Calculations on BaHTe$_{2}$Y [P4/mmm, No. 123] with HSE06 hybrid DFT yield a theoretical band gap of 1.5 eV.

With HSE03, we obtain for the ordered Zr$_{1.5}$Ti$_{0.5}$MoN$_{3}$ (110) surface [C2/m, No. 12] (8.9 Å film) (remark: doubtful: it includes the strain energy of another functional's geometry) a specific surface energy of 1.4 J m⁻².

With DFT (PBEsol), we obtain for the AuGaTe$_{3}$ (001) surface [P-1, No. 2] (12.5 Å film) a ⟨d$_{NN}$⟩ of 2.608 Å, an extent of the slab's atomic coordinates along the surface normal of 11.09 Å and a min. internuclear distance of 2.539 Å.

Calculations on AgCoF$_{4}$ [Cmmm, No. 65] with r2SCAN+rVV10 (remark: not the ground state; doubtful) yield an effective mass of electrons of 3.29 m_e.

With BEEF-vdW, we obtain for Al$_{2}$As$_{5}$B$_{2}$In [Cm, No. 8] an effective mass of electrons of 0.33 m_e.

Calculations on a neutral Se vacancy (site 4 of 4) in HfZr3S4Se4 [P1] (24-atom cell, from the pure elements) with PET-OMat-S+D3(BJ) (machine-learned potential) yield an E$_{f}$ of 3.3 eV.

With r2SCAN meta-GGA, we obtain for Y substituting for La in La3Pd2CuAl3 [P31m] (1 in 9) (remark: doubtful: it includes the strain energy of another functional's geometry) an energy of substitution of -0.2 eV.

With DFT-LDA, we obtain for substitutional vanadium on the Nb site in a sheet of niobium oxide dibromide (1 in 8) a theoretical energy of the lowest unoccupied state relative to the highest occupied state of 0.842 eV.

With HSE12s, we obtain for the AuInSr (100) surface [Pnma, No. 62] (7.7 Å film) a work function Φ of 3.6 eV.

With HSE06 hybrid DFT, we obtain for a nanosheet of Cr$_{2}$MnO$_{8}$ [P-3, No. 147] (2 layers) a maximum local spin moment of 2.670 μ_B.

Calculations on MoWPd2Pt2 [Pmm2] with PET-OMat-S (machine-learned potential) yield a bulk modulus B$_{0}$ of 242 GPa.

Calculations on AgCu2I4 [I-4] with r2SCAN-L yield a DOS near E$_{F}$ (about ±0.4 eV) of 0.810 states/eV per atom.

With r2SCAN meta-GGA, we obtain for the AlCoCu (100) surface [P2$_{1}$/m, No. 11] (11.5 Å film) a specific surface energy of 1.9 J m⁻².

With HSE06 hybrid DFT, we obtain for Pu substituting for U in K2UO4 [I4/mmm] (1 in 5) (remark: doubtful) a theoretical largest energy gap near the Fermi level of 2.851 eV.

Calculations on B substituting for C (site 4 of 4) in Hf5Ta2C7 [C2/m] (1 in 21) with BEEF-vdW yield a DOS near E$_{F}$ (about ±0.4 eV) of 0.226 states/eV per atom.

With MACE-MPA-0 (machine-learned potential), we obtain for scandium digermanide [Cmcm, No. 63] a formation energy of -0.6 eV/atom.

With r2SCAN meta-GGA, we obtain for substitutional Zn on the Cu site (Zn$_{\mathrm{Cu}}$) in AsCuO$_{4}$ [I-4, No. 82] (1 in 4) an energy of substitution of -0.9 eV.

With GAM, we obtain for a neutral Sb monovacancy (V$_{\mathrm{Sb}}$) (site 5 of 8) in ordered Ga$_{0.875}$Al$_{0.125}$Sb [R3m, No. 160] (48-atom cell) a theoretical energy of the lowest unoccupied state relative to the highest occupied state of 0.000 eV.

Calculations on the As$_{2}$Cu$_{2}$Y (11-20) surface [P-3m1, No. 164] (8.1 Å film) with r2SCAN meta-GGA yield a specific surface energy of 1.0 J m⁻².

Calculations on substitutional In on the Hg site (In$_{\mathrm{Hg}}$) in FrHgLiS$_{2}$ [I-4m2, No. 119] (20% In) with HSE06 hybrid DFT yield a theoretical energy of the lowest unoccupied state relative to the highest occupied state of 0.000 eV.

With HSE06 hybrid DFT, we obtain for ordered Sn$_{0.5}$Ge$_{0.5}$O$_{2}$ [Pmmm, No. 47] a theoretical largest energy gap near the Fermi level of 2.804 eV and a theoretical energy of the lowest unoccupied state relative to the highest occupied state of 2.804 eV.

Calculations on the AuI$_{6}$Tl (100) surface [C2/m, No. 12] (14.4 Å film) with DFT (PBEsol) yield an IP of 5.7 eV.

Calculations on a neutral O monovacancy (V$_{\mathrm{O}}$) in OY$_{3}$ [P6$_{3}$22, No. 182] (24-atom cell) with HSE06 hybrid DFT yield a DOS near E$_{F}$ (about ±0.4 eV) of 0.970 states/eV per atom.

With HSE06 hybrid DFT, we obtain for a neutral vanadium monovacancy (v$_{\mathrm{V}}$) in Cr$_{3}$V [P4/mmm, No. 123] (32-atom cell) a DOS near E$_{F}$ (about ±0.4 eV) of 0.517 states/eV per atom.